Relaxed structures from a DFT study of these cases:
- N on O's site with added H near the interface of amorphous Al2O3 on β-Ga2O3(-201)
- N on O's site near the interface of amorphous Al2O3 on β-Ga2O3(-201)

They can include metastable forms and reference structures, such as a clean host or a free molecule. Learned potentials proposed many of the starting structures, and made any amorphous part.

A periodic cell (Al48Ga60HNO161), relaxed in r2SCAN:
271
Lattice="10.5862 0 0 0.3246 10.5813 0 0 0 25.3893" pbc="T T T"
Al 0.458 9.939 0.023
Ga 5.966 8.685 0.119
Ga 3.672 6.661 0.212
Ga 9.874 2.263 0.342
Ga 7.828 0.149 0.417
Ga 1.684 4.24 0.44
O 3.372 4.86 0.824
O 5.441 6.944 0.781
O 7.601 9.082 1.03
O 0.979 2.676 1.087
O 0.393 5.521 1.061
O 8.38 6.141 1.15
O 4.761 9.957 1.104
O 9.593 0.477 1.172
O 3.879 1.914 1.242
O 6.193 4.02 1.165
O 6.648 1.437 1.264
O 2.605 7.698 1.278
O 10.491 8.5 1.297
O 1.85 10.436 1.315
O 8.794 3.401 1.387
Ga 6.453 5.888 2.015
Ga 4.336 3.76 2.085
Ga 2.076 1.606 2.231
Ga 1.031 7.193 2.235
Ga 8.687 8.029 2.177
Ga 3.21 9.278 2.162
Ga 5.071 0.792 2.42
Ga 7.261 2.91 2.484
Ga 9.371 4.955 2.467
Ga 10.848 10.118 2.623
O 4.938 5.307 3.126
O 7.11 7.367 3.144
O 2.761 3.212 3.165
O 9.893 6.721 3.24
O 3.32 0.388 3.306
O 5.502 2.515 3.35
O 7.659 4.654 3.355
O 2.065 6.032 3.409
O 4.274 8.19 3.408
O 1.486 8.839 3.415
O 9.26 9.454 3.428
O 0.63 1.082 3.491
O 10.518 3.936 3.548
O 6.454 10.256 3.514
O 8.334 1.778 3.567
Ga 3.775 6.493 3.927
Ga 5.977 8.534 4.012
Ga 7.806 0.111 4.126
Ga 10.006 2.276 4.137
Ga 1.65 4.364 4.056
Ga 9.749 6.891 5.116
Ga 3.194 0.523 5.158
Ga 5.39 2.633 5.214
Ga 7.548 4.812 5.21
Ga 1.351 8.968 5.258
O 7.078 3.118 5.744
O 9.271 5.21 5.712
O 0.852 7.272 5.725
O 4.887 0.946 5.774
O 3.658 6.583 5.839
O 3.04 9.453 5.788
O 7.714 0.341 5.943
O 4.234 3.841 5.943
O 1.49 4.493 5.922
O 8.591 8.064 5.875
O 5.765 8.719 5.877
O 2.06 1.711 5.975
O 9.877 2.412 5.983
O 6.412 6.003 5.978
O 10.753 10.161 5.993
Ga 4.077 8.261 6.838
Ga 2.668 3.274 6.95
Ga 4.867 5.381 6.95
Ga 6.364 10.493 6.944
Ga 0.463 1.137 6.965
Ga 8.112 2.052 7.001
Ga 10.283 4.152 6.981
Ga 1.88 6.23 6.957
Ga 7.071 7.55 7.008
Ga 9.172 9.572 7.028
O 2.53 7.78 7.929
O 9.322 0.813 8.006
O 6.542 1.5 7.982
O 0.923 2.906 7.993
O 8.742 3.576 8.015
O 3.106 5.031 7.979
O 0.356 5.649 8.012
O 5.232 7.14 7.998
N 7.43 9.238 7.952
O 4.613 9.954 8.08
O 1.489 0.071 8.21
O 3.716 2.241 8.202
O 5.893 4.345 8.232
O 8.107 6.401 8.22
O 10.293 8.5 8.217
Ga 3.079 0.667 8.812
Ga 5.409 2.666 8.795
Ga 7.591 4.756 8.815
Ga 9.786 6.84 8.805
Ga 1.39 8.946 8.77
H 5.011 9.588 8.883
Ga 2.982 5.14 9.849
Ga 7.41 9.326 9.812
Ga 9.21 0.904 9.858
Ga 0.777 3.056 9.851
Ga 5.211 7.197 9.876
O 0.322 1.361 10.416
O 2.489 3.459 10.407
O 4.672 5.552 10.456
O 6.885 7.659 10.464
O 9.072 9.809 10.454
O 3.116 0.65 10.649
O 8.044 2.1 10.631
O 10.211 4.245 10.632
O 4.048 8.446 10.588
O 1.287 9.093 10.632
O 6.188 10.524 10.596
O 5.294 2.751 10.659
O 7.473 4.876 10.684
O 1.84 6.34 10.651
O 9.683 6.987 10.673
Ga 6.489 1.495 11.623
Ga 2.478 7.872 11.646
Ga 1.354 0.281 11.651
Ga 3.534 2.412 11.683
Ga 8.668 3.645 11.662
Ga 5.713 4.508 11.728
Ga 0.269 5.766 11.687
Ga 7.904 6.619 11.734
Ga 10.101 8.728 11.678
Ga 4.663 9.974 11.654
O 4.74 1.153 12.713
O 1.993 1.806 12.662
O 6.937 3.281 12.74
O 4.136 3.944 12.684
O 6.333 6.047 12.727
O 8.552 8.159 12.692
O 2.899 9.603 12.665
O 10.725 10.277 12.652
O 7.522 0.436 12.835
O 9.72 2.574 12.833
O 1.308 4.676 12.846
O 9.127 5.406 12.78
O 0.705 7.531 12.783
O 5.694 8.896 12.85
O 3.477 6.842 12.933
Ga 9.22 0.894 13.349
Ga 0.824 3.004 13.399
Ga 7.382 9.339 13.419
Ga 2.973 5.152 13.456
Ga 5.171 7.256 13.479
Al 2.802 9.727 14.439
Al 4.677 1.203 14.521
Al 6.893 3.372 14.537
Al 9.144 5.489 14.603
Al 0.57 7.638 14.598
O 4.459 10.146 14.943
O 6.304 1.752 15.001
O 1.306 0.243 15.145
O 8.551 3.866 15.08
O 0.196 5.969 15.113
O 9.089 0.978 15.186
O 0.745 2.919 15.226
O 5.673 4.522 15.212
O 2.174 8.229 15.158
O 2.888 5.049 15.265
O 8.017 6.671 15.32
O 5.335 7.364 15.323
O 7.271 9.485 15.259
O 3.534 2.304 15.354
O 9.995 8.75 15.398
Al 6.439 6.062 15.926
Al 1.864 1.713 16.01
Al 7.313 0.667 16.114
Al 4.07 3.893 16.098
Al 9.647 2.729 16.218
Al 5.569 9.049 16.169
Al 10.505 10.35 16.173
Al 1.364 5.152 16.445
Al 8.466 8.291 16.429
Al 2.348 8.306 16.966
O 5.651 0.125 17.063
O 0.114 1.372 17.123
O 7.978 2.247 17.074
O 10.48 4.174 17.187
O 8.731 10.195 17.235
O 1.511 6.778 17.344
O 6.754 8.076 17.34
O 3.955 9.046 17.26
O 2.652 4.165 17.427
O 6.933 5.241 17.399
O 2.611 1.034 17.548
O 1.046 9.454 17.452
O 5.096 3.508 17.665
O 9.315 7.185 17.704
Al 4.099 0.139 17.919
Al 6.977 3.398 18.095
Al 1.083 0.424 18.287
Al 8.213 5.938 18.366
Al 3.812 4.109 18.723
Al 0.331 7.418 18.689
Al 7.796 0.538 18.814
Al 10.22 4.1 18.92
O 8.467 4.248 18.99
Al 6.629 8.268 19.113
O 6.624 1.91 19.173
O 10.708 5.742 19.556
O 2.104 7.902 19.623
O 4.369 0.439 19.668
O 4.176 5.556 19.659
O 7.483 6.802 19.722
O 4.925 8.335 19.712
O 7.546 9.632 19.703
O 9.146 0.686 19.886
O 0.468 2.868 19.859
O 10.3 8.581 19.921
O 1.169 0.168 19.957
O 3.489 2.934 20.004
Al 3.609 7.17 20.112
Al 5.215 2.061 20.283
Al 1.941 3.064 20.823
Al 4.411 9.708 20.796
Al 10.529 1.271 20.901
Al 1.23 9.099 20.851
Al 9.055 9.603 20.863
O 5.816 3.715 20.974
Al 5.031 5.294 21.34
Al 0.328 5.818 21.305
Al 7.987 6.494 21.396
O 1.666 4.655 21.672
O 9.241 5.237 21.837
O 4.087 6.857 21.8
O 2.913 9.423 21.77
O 8.642 8.032 21.924
O 10.598 10.237 21.92
O 5.393 1.472 21.982
O 1.573 1.819 21.958
O 0.905 7.323 22
O 6.408 6.236 22.077
O 5.543 9.313 22.084
O 9.494 2.208 22.233
O 8.141 10.549 22.316
Al 6.158 0.065 22.748
Al 5.609 3.133 22.768
O 4.291 4.407 22.769
Al 5.482 7.639 22.826
Al 8.891 3.734 22.894
Al 9.258 0.645 23.212
Al 2.649 4.757 23.172
O 7.194 3.705 23.496
Al 3.102 9.41 23.559
Al 1.737 1.718 23.681
Al 0.976 7.37 23.734
Al 8.623 8.29 23.674
O 6.915 7.96 23.993
O 3.055 0.53 24.106
O 2.062 3.404 24.154
O 2.193 6.132 24.214
O 9.863 7.039 24.235
O 4.265 8.157 24.188
O 1.524 8.953 24.261
O 0.236 1.026 24.357
O 5.273 2.419 24.415
O 9.759 4.142 24.403
O 9.41 9.726 24.401
O 6.196 10.496 24.503
O 8.256 1.669 24.674
Al 4.49 0.972 25.149
Al 6.824 2.882 25.153
Al 9.578 5.654 25.29

A periodic cell (Al48Ga60HNO161), relaxed in r2SCAN:
271
Lattice="10.5862 0 0 0.3246 10.5813 0 0 0 25.3893" pbc="T T T"
Al 0.451 9.938 0.02
Ga 5.959 8.688 0.112
Ga 3.667 6.66 0.211
Ga 9.872 2.26 0.339
Ga 7.819 0.152 0.413
Ga 1.685 4.234 0.445
O 3.371 4.86 0.824
O 5.436 6.945 0.771
O 7.595 9.082 1.021
O 0.976 2.673 1.09
O 0.391 5.515 1.061
O 8.381 6.137 1.146
O 4.754 9.962 1.091
O 9.585 0.475 1.169
O 3.875 1.919 1.238
O 6.196 4.029 1.163
O 6.645 1.449 1.252
O 2.588 7.7 1.26
O 10.478 8.496 1.293
O 1.841 10.435 1.309
O 8.799 3.397 1.39
Ga 6.449 5.889 2.005
Ga 4.336 3.768 2.091
Ga 3.199 9.28 2.147
Ga 2.074 1.602 2.235
Ga 1.029 7.191 2.233
Ga 8.683 8.031 2.171
Ga 5.059 0.805 2.414
Ga 7.264 2.91 2.481
Ga 9.377 4.949 2.461
Ga 10.833 10.116 2.621
O 4.938 5.316 3.131
O 7.107 7.364 3.126
O 2.761 3.211 3.164
O 9.894 6.711 3.238
O 3.316 0.388 3.3
O 5.503 2.53 3.341
O 7.67 4.649 3.361
O 2.066 6.03 3.411
O 4.26 8.184 3.37
O 1.466 8.831 3.402
O 9.246 9.454 3.431
O 0.625 1.075 3.488
O 6.455 10.264 3.479
O 8.331 1.775 3.57
O 10.514 3.938 3.567
Ga 3.773 6.5 3.947
Ga 5.96 8.546 3.952
Ga 7.791 0.113 4.142
Ga 10.007 2.267 4.138
Ga 1.656 4.36 4.059
Ga 9.777 6.867 5.109
Ga 3.211 0.511 5.165
Ga 5.396 2.636 5.207
Ga 7.574 4.786 5.211
Ga 1.35 8.96 5.245
O 4.912 0.949 5.737
O 7.088 3.104 5.75
O 0.868 7.262 5.727
O 3.039 9.43 5.738
O 9.276 5.213 5.758
O 5.775 8.687 5.809
O 1.51 4.479 5.926
O 3.67 6.589 5.853
O 8.623 8.032 5.881
O 7.709 0.33 5.956
O 2.072 1.704 5.975
O 9.892 2.395 5.985
O 4.254 3.839 5.965
O 6.464 5.975 6.017
O 10.764 10.147 6.011
Ga 1.93 6.229 6.936
Ga 7.019 7.618 6.869
Ga 4.09 8.361 6.917
Ga 0.497 1.118 6.986
Ga 8.118 2.013 6.985
Ga 2.694 3.245 6.972
Ga 10.325 4.12 6.959
Ga 4.875 5.394 6.959
Ga 9.177 9.569 7.025
Ga 6.282 10.487 7.03
N 7.457 9.212 7.924
O 9.337 0.808 8.014
O 6.559 1.491 8.015
O 0.933 2.899 7.996
O 8.764 3.568 7.997
O 3.116 5.019 7.989
O 0.378 5.63 7.998
O 5.247 7.116 7.973
O 2.537 7.771 7.954
O 4.674 9.896 7.965
O 1.531 0.073 8.235
O 3.717 2.198 8.227
O 5.905 4.331 8.248
O 10.308 8.489 8.229
O 8.08 6.435 8.431
Ga 3.23 0.511 8.764
Ga 5.393 2.652 8.798
Ga 9.91 6.825 8.848
Ga 1.406 8.962 8.771
Ga 7.601 4.639 8.857
H 7.595 6.951 9.203
Ga 5.142 7.258 9.828
Ga 7.356 9.398 9.767
Ga 9.205 0.909 9.863
Ga 0.79 3.047 9.853
Ga 2.981 5.151 9.855
O 6.924 7.608 10.321
O 0.31 1.367 10.43
O 2.489 3.474 10.419
O 4.669 5.591 10.449
O 9.037 9.817 10.444
O 3.127 0.641 10.63
O 8.044 2.122 10.631
O 10.214 4.247 10.635
O 4.015 8.444 10.625
O 1.267 9.093 10.638
O 6.201 10.554 10.629
O 5.298 2.771 10.665
O 7.477 4.878 10.702
O 1.821 6.344 10.653
O 9.682 6.986 10.689
Ga 1.361 0.281 11.631
Ga 6.491 1.52 11.643
Ga 4.648 9.991 11.629
Ga 3.536 2.409 11.665
Ga 8.676 3.645 11.683
Ga 5.698 4.523 11.718
Ga 0.272 5.763 11.708
Ga 2.455 7.876 11.666
Ga 10.086 8.746 11.668
Ga 7.902 6.617 11.773
O 10.72 10.281 12.646
O 4.74 1.168 12.716
O 1.998 1.803 12.652
O 6.936 3.297 12.748
O 4.133 3.952 12.678
O 6.319 6.071 12.709
O 8.525 8.176 12.67
O 2.885 9.608 12.67
O 7.527 0.457 12.848
O 9.725 2.579 12.849
O 9.124 5.411 12.796
O 0.689 7.533 12.79
O 5.697 8.894 12.809
O 1.306 4.676 12.862
O 3.46 6.844 12.947
Ga 9.229 0.897 13.359
Ga 0.836 2.995 13.403
Ga 7.365 9.362 13.414
Ga 2.975 5.149 13.466
Ga 5.153 7.275 13.474
Al 2.795 9.736 14.44
Al 4.671 1.21 14.519
Al 6.888 3.379 14.544
Al 9.145 5.488 14.622
Al 0.568 7.642 14.605
O 4.458 10.148 14.934
O 6.297 1.76 15.006
O 1.301 0.252 15.149
O 8.547 3.868 15.089
O 0.196 5.973 15.121
O 9.089 0.984 15.194
O 0.746 2.924 15.231
O 5.669 4.533 15.212
O 2.17 8.238 15.161
O 2.888 5.053 15.273
O 8.014 6.676 15.318
O 5.332 7.375 15.315
O 7.263 9.492 15.254
O 3.53 2.308 15.358
O 9.989 8.755 15.397
Al 6.433 6.074 15.929
Al 1.862 1.719 16.017
Al 7.308 0.672 16.116
Al 4.068 3.896 16.103
Al 9.644 2.729 16.223
Al 5.563 9.056 16.167
Al 10.502 10.354 16.178
Al 8.462 8.297 16.43
Al 1.362 5.153 16.451
Al 2.344 8.31 16.969
O 5.646 0.129 17.063
O 0.11 1.376 17.129
O 7.974 2.247 17.079
O 10.475 4.177 17.189
O 8.725 10.195 17.233
O 1.508 6.781 17.346
O 6.748 8.077 17.335
O 3.951 9.051 17.257
O 2.646 4.163 17.432
O 6.931 5.245 17.398
O 1.041 9.458 17.454
O 2.608 1.036 17.552
O 5.093 3.512 17.667
O 9.311 7.188 17.702
Al 4.096 0.142 17.921
Al 6.973 3.401 18.098
Al 1.079 0.428 18.291
Al 8.211 5.94 18.367
Al 3.808 4.11 18.726
Al 0.328 7.42 18.69
Al 7.792 0.542 18.814
Al 10.216 4.101 18.923
O 8.462 4.25 18.991
Al 6.624 8.27 19.111
O 6.619 1.912 19.173
O 10.703 5.744 19.556
O 2.1 7.905 19.62
O 4.366 0.441 19.669
O 4.17 5.559 19.658
O 7.479 6.805 19.72
O 4.919 8.338 19.708
O 7.542 9.633 19.7
O 9.145 0.688 19.882
O 0.464 2.869 19.858
O 10.296 8.583 19.92
O 1.167 0.169 19.959
O 3.484 2.935 20.005
Al 3.604 7.173 20.111
Al 5.21 2.063 20.284
Al 1.937 3.065 20.824
Al 4.407 9.709 20.795
Al 10.525 1.273 20.902
Al 1.226 9.1 20.852
Al 9.051 9.605 20.863
O 5.811 3.718 20.971
Al 5.026 5.296 21.339
Al 0.323 5.82 21.306
Al 7.983 6.496 21.395
O 1.66 4.657 21.672
O 9.236 5.238 21.835
O 4.083 6.86 21.797
O 2.91 9.424 21.768
O 8.639 8.033 21.923
O 10.595 10.239 21.918
O 5.388 1.475 21.981
O 1.568 1.821 21.958
O 0.902 7.325 21.998
O 6.403 6.237 22.074
O 5.543 9.314 22.079
O 9.49 2.209 22.23
O 8.137 10.553 22.309
Al 6.155 0.068 22.743
Al 5.604 3.136 22.767
O 4.285 4.408 22.766
Al 5.478 7.641 22.823
Al 8.886 3.734 22.893
Al 9.253 0.647 23.211
Al 2.644 4.756 23.173
O 7.189 3.706 23.494
Al 3.097 9.413 23.557
Al 1.733 1.718 23.681
Al 0.975 7.372 23.732
Al 8.62 8.288 23.673
O 6.911 7.961 23.988
O 3.051 0.532 24.102
O 2.058 3.405 24.155
O 2.191 6.134 24.211
O 9.861 7.038 24.232
O 4.262 8.162 24.183
O 1.518 8.956 24.256
O 0.231 1.028 24.356
O 5.266 2.423 24.413
O 9.755 4.141 24.4
O 9.405 9.727 24.395
O 6.196 10.501 24.498
O 8.254 1.67 24.669
Al 4.486 0.973 25.146
Al 6.818 2.882 25.152
Al 9.577 5.653 25.286

A periodic cell (Al48Ga60HNO161, charge +1, net moment 1 μB), relaxed in HSE06:
271
Lattice="10.5862 0 0 0.3246 10.5813 0 0 0 25.3893" pbc="T T T"
Al 0.439 9.949 0.026
Ga 5.939 8.692 0.097
Ga 3.647 6.666 0.204
Ga 9.855 2.254 0.346
Ga 7.802 0.154 0.404
Ga 1.664 4.239 0.425
O 3.345 4.865 0.827
O 5.417 6.954 0.777
O 7.566 9.095 1.03
O 0.96 2.678 1.086
O 6.197 4.036 1.148
O 0.375 5.516 1.065
O 4.735 9.956 1.095
O 9.559 0.463 1.195
O 3.859 1.917 1.223
O 8.379 6.155 1.165
O 6.634 1.446 1.265
O 2.582 7.69 1.296
O 1.809 10.419 1.325
O 8.808 3.394 1.417
O 10.441 8.496 1.351
Ga 6.427 5.895 2.003
Ga 4.316 3.771 2.068
Ga 8.651 8.009 2.13
Ga 3.193 9.283 2.136
Ga 2.04 1.596 2.218
Ga 1.023 7.178 2.248
Ga 5.035 0.814 2.381
Ga 7.251 2.927 2.459
Ga 9.384 4.929 2.457
Ga 10.796 10.093 2.642
O 4.922 5.317 3.12
O 7.094 7.379 3.138
O 2.756 3.192 3.163
O 3.278 0.386 3.271
O 5.49 2.55 3.309
O 9.909 6.679 3.251
O 7.668 4.655 3.363
O 2.06 6.02 3.447
O 4.248 8.194 3.417
O 1.422 8.823 3.439
O 0.589 1.064 3.491
O 9.163 9.439 3.508
O 6.402 10.286 3.499
O 8.309 1.809 3.604
O 10.521 3.931 3.589
Ga 3.77 6.495 3.962
Ga 5.947 8.555 3.968
Ga 7.724 0.181 4.126
Ga 1.67 4.336 4.08
Ga 10.002 2.271 4.167
H 8.702 8.555 4.912
Ga 3.143 0.537 5.114
Ga 9.934 6.692 5.101
Ga 5.361 2.701 5.153
Ga 7.565 4.772 5.209
Ga 1.378 8.952 5.276
O 4.845 1.012 5.644
O 7.06 3.087 5.748
O 8.746 8.019 5.738
O 3.07 9.445 5.746
O 9.28 5.146 5.759
O 0.924 7.251 5.769
O 4.222 3.865 5.945
O 1.505 4.477 5.947
O 3.704 6.615 5.873
O 5.898 8.736 5.871
O 7.65 0.228 5.991
O 2.05 1.724 5.969
O 9.863 2.365 6.016
O 6.44 5.977 5.971
O 10.791 10.155 6.03
Ga 6.181 10.566 6.842
Ga 4.099 8.352 6.934
Ga 0.525 1.138 7.015
Ga 8.103 2.042 7.024
Ga 2.693 3.248 6.988
Ga 10.308 4.11 7.033
Ga 4.865 5.379 6.961
Ga 1.939 6.214 7.002
Ga 6.993 7.487 7.016
Ga 9.289 9.654 7.117
O 4.764 9.904 7.938
O 9.33 0.802 8.036
O 6.535 1.418 7.971
O 0.934 2.887 8.015
O 8.73 3.565 8.026
O 3.129 5.015 8.006
O 0.373 5.641 8.014
O 5.274 7.124 7.989
O 2.564 7.78 7.967
N 7.632 9.077 8.009
O 1.583 0.047 8.219
O 3.753 2.175 8.193
O 5.92 4.309 8.208
O 8.147 6.41 8.168
O 10.343 8.475 8.211
Ga 3.274 0.5 8.777
Ga 5.423 2.641 8.804
Ga 7.594 4.771 8.817
Ga 9.82 6.826 8.829
Ga 1.43 8.95 8.808
Ga 9.214 0.912 9.91
Ga 0.81 3.038 9.886
Ga 3 5.148 9.887
Ga 5.186 7.255 9.873
Ga 7.361 9.369 9.894
O 0.335 1.346 10.407
O 2.518 3.458 10.397
O 4.697 5.58 10.428
O 6.882 7.671 10.429
O 9.069 9.802 10.431
O 3.147 0.631 10.627
O 8.046 2.115 10.641
O 10.233 4.237 10.639
O 4.019 8.445 10.622
O 6.2 10.575 10.627
O 5.314 2.766 10.657
O 7.492 4.896 10.675
O 1.843 6.339 10.672
O 9.686 6.984 10.676
O 1.278 9.086 10.652
Ga 1.37 0.277 11.649
Ga 4.654 9.986 11.647
Ga 6.493 1.532 11.67
Ga 3.549 2.41 11.676
Ga 8.68 3.66 11.672
Ga 5.713 4.531 11.724
Ga 0.273 5.764 11.707
Ga 7.902 6.63 11.735
Ga 2.47 7.871 11.683
Ga 10.101 8.735 11.694
O 1.994 1.816 12.631
O 10.717 10.294 12.634
O 4.742 1.175 12.724
O 6.939 3.3 12.742
O 4.134 3.965 12.656
O 6.33 6.07 12.706
O 8.533 8.18 12.667
O 2.89 9.612 12.678
O 7.537 0.444 12.841
O 9.729 2.575 12.831
O 9.129 5.414 12.78
O 0.695 7.536 12.797
O 5.699 8.909 12.835
O 1.315 4.673 12.855
O 3.479 6.841 12.952
Ga 9.23 0.904 13.367
Ga 0.831 3.001 13.404
Ga 7.376 9.356 13.431
Ga 2.978 5.15 13.47
Ga 5.172 7.274 13.478
Al 4.675 1.209 14.534
Al 6.894 3.38 14.547
Al 2.799 9.733 14.452
Al 9.147 5.492 14.61
Al 0.566 7.644 14.618
O 4.458 10.15 14.942
O 6.304 1.757 14.999
O 1.302 0.248 15.148
O 8.553 3.871 15.075
O 0.196 5.973 15.118
O 9.09 0.982 15.196
O 0.743 2.909 15.225
O 5.672 4.528 15.214
O 2.168 8.239 15.167
O 2.886 5.043 15.272
O 8.02 6.675 15.319
O 5.348 7.374 15.316
O 7.271 9.492 15.265
O 3.532 2.307 15.366
O 9.988 8.758 15.408
Al 6.442 6.069 15.923
Al 1.859 1.712 16.017
Al 7.311 0.678 16.124
Al 4.065 3.896 16.113
Al 9.646 2.731 16.22
Al 5.569 9.054 16.173
Al 10.5 10.357 16.185
Al 8.46 8.299 16.437
Al 1.367 5.159 16.456
Al 2.34 8.316 16.974
O 5.643 0.13 17.061
O 0.111 1.375 17.128
O 7.971 2.262 17.065
O 10.486 4.173 17.186
O 8.72 10.209 17.245
O 1.501 6.789 17.348
O 6.751 8.082 17.343
O 3.951 9.049 17.258
O 2.656 4.183 17.436
O 6.928 5.249 17.394
O 1.04 9.462 17.456
O 2.605 1.033 17.55
O 5.093 3.524 17.676
O 9.305 7.194 17.709
Al 4.093 0.139 17.915
Al 6.973 3.406 18.088
Al 1.08 0.429 18.287
Al 8.201 5.948 18.363
Al 3.809 4.119 18.734
Al 0.321 7.419 18.69
Al 7.779 0.535 18.824
Al 10.208 4.107 18.915
O 8.458 4.259 18.979
Al 6.619 8.269 19.114
O 6.617 1.916 19.167
O 10.691 5.747 19.557
O 2.098 7.912 19.624
O 4.358 0.442 19.665
O 4.161 5.565 19.673
O 7.469 6.803 19.721
O 4.915 8.34 19.716
O 7.534 9.63 19.711
O 9.119 0.682 19.907
O 0.443 2.874 19.863
O 10.297 8.585 19.922
O 1.147 0.179 19.957
O 3.472 2.939 20.005
Al 3.598 7.179 20.119
Al 5.204 2.065 20.274
Al 1.921 3.066 20.816
Al 1.221 9.109 20.837
Al 4.397 9.713 20.791
Al 10.508 1.276 20.902
Al 9.049 9.6 20.86
O 5.793 3.72 20.972
Al 5.013 5.3 21.342
Al 0.309 5.817 21.302
Al 7.972 6.49 21.391
O 1.647 4.655 21.669
O 9.224 5.235 21.839
O 4.076 6.865 21.806
O 2.897 9.427 21.764
O 8.636 8.025 21.915
O 10.587 10.239 21.926
O 5.396 1.476 21.973
O 1.547 1.827 21.955
O 0.892 7.313 22.003
O 6.393 6.242 22.076
O 5.516 9.324 22.09
O 9.475 2.205 22.248
O 8.13 10.52 22.343
Al 6.143 0.067 22.744
Al 5.59 3.138 22.751
O 4.272 4.412 22.769
Al 5.466 7.646 22.814
Al 8.872 3.736 22.896
Al 9.25 0.641 23.208
Al 2.63 4.762 23.161
O 7.174 3.697 23.487
Al 3.082 9.411 23.549
Al 1.71 1.723 23.672
Al 0.96 7.374 23.728
Al 8.606 8.315 23.651
O 6.9 7.978 23.983
O 3.025 0.534 24.098
O 2.035 3.411 24.147
O 2.177 6.133 24.218
O 9.846 7.06 24.244
O 4.248 8.162 24.19
O 1.508 8.951 24.273
O 0.216 1.031 24.373
O 5.249 2.427 24.402
O 9.722 4.155 24.413
O 9.397 9.733 24.417
O 6.175 10.509 24.502
O 8.242 1.68 24.691
Al 4.463 0.984 25.121
Al 6.799 2.884 25.129
Al 9.563 5.671 25.285
